{"compound": "α-sodium monouranate", "system": "(100) facet, slab thickness = 8.5 Å", "method": "MACE-MPA-0 (machine-learned potential)", "surface energy [J/m2]": 0.55}
{"compound": "VHf₃C₄", "space_group": "Pm3̄m, No. 221", "system": "point defect Ti_Hf, sublattice concentration 1/12", "method": "DFT (r2SCAN)", "lattice constant a [Å]": 4.520, "mean distance from the doped site to its 6 nearest neighbours [Å]": 2.219, "change in volume per atom [%]": -1.276}
{"compound": "Ni₃Cr₃Ca₂SrP₆", "space_group": "F222, No. 22", "method": "DFT (r2SCAN)", "volume [Å³/atom]": 16.4}
{"compound": "ordered Hf₀.₆Ti₀.₄Se₂", "system": "point defect In_Hf (site 2 of 2) in a sheet, sublattice concentration 1/6", "method": "DFT-PBEsol", "lattice constant a [Å]": 3.622, "lattice constant b [Å]": 15.79, "height between the outermost atoms [Å]": 3.392, "mean distance from the doped site to its 6 nearest neighbours [Å]": 2.752, "change in area per atom [%]": 0.368}
{"compound": "ordered Cd₀.₅Hg₀.₅Se₀.₇₅Te₀.₂₅", "space_group": "P3m1, No. 156", "system": "point defect Sb_Se (next to 1 Cd and 3 Hg), sublattice concentration 1/12", "method": "DFT-PBEsol", "calculated gap between filled and empty levels [eV]": 0.000}
{"compound": "In₃B₂P₂As₃", "space_group": "Cm, No. 8", "system": "point defect Sb_P (3-fold site), sublattice concentration 1/6", "method": "r²SCAN+SOC", "density of states within about 0.4 eV of the Fermi level [states/eV per atom]": 0.029}
{"compound": "Mo₃Ta₄", "space_group": "R3̄m, No. 166", "system": "neutral point defect Ta_Mo (next to 1 Mo and 7 Ta), 28-atom supercell", "method": "DFT (r2SCAN)", "density of states within about 0.4 eV of the Fermi level [states/eV per atom]": 0.798}
{"compound": "hexagonal lithium manganese borate", "method": "DFT-PBEsol", "remark": "not the ground state", "calculated widest gap near the Fermi level [eV]": 1.483, "calculated gap between filled and empty levels [eV]": 1.483}
{"compound": "AuMgKSe₂", "space_group": "P2/c, No. 13", "system": "neutral point defect V_Mg, 30-atom host supercell, chemical potentials taken from the elemental phases", "method": "DFT-PBEsol", "defect formation energy [eV]": 3.66}
{"compound": "PtRhLa₂P₂", "space_group": "P3m1, No. 156", "system": "neutral point defect V_Rh, 54-atom supercell", "method": "hybrid DFT (HSE06)", "density of states within about 0.4 eV of the Fermi level [states/eV per atom]": 0.260}
{"compound": "Ni₂Fe₂Mn", "space_group": "P4/mmm, No. 123", "system": "(110) facet, slab thickness = 3.5 Å", "method": "hybrid DFT (HSE06)", "net moment [μB/atom]": 2.51}
{"compound": "AuPd₂", "space_group": "I4/mmm, No. 139", "system": "point defect Ga_Au, sublattice concentration 1/9", "method": "DFT (r2SCAN)", "remark": "doubtful", "substitution energy [eV]": -1.39}
{"compound": "Ge₄Sn₂STe₅", "space_group": "Cm, No. 8", "method": "HISS", "remark": "doubtful: the cells may differ in a second way, such as a distortion that only some of them made, so their differences needn't come from the stated change", "calculated band gap [eV]": 0.51}
{"compound": "Pd₂Co₃", "space_group": "P3m1, No. 156", "system": "point defect Fe_Co (site 6 of 6), doped with 16.7% iron", "method": "PBEsol+DMFT", "largest lasting moment of a d shell in the paramagnet [μB]": 2.619, "largest instantaneous moment of a d shell [μB]": 2.810}
{"compound": "Ga₅RhSc", "space_group": "P4/mmm, No. 123", "system": "point defect Au_Rh, sublattice concentration 1/4", "method": "r²SCAN+rVV10", "substitution energy [eV]": 1.88}
{"compound": "HfPtPd2", "space_group": "P4/mmm", "system": "neutral Hf vacancy, 32-atom cell", "method": "optPBE-vdW", "density of states within about 0.4 eV of the Fermi level [states/eV per atom]": 0.495}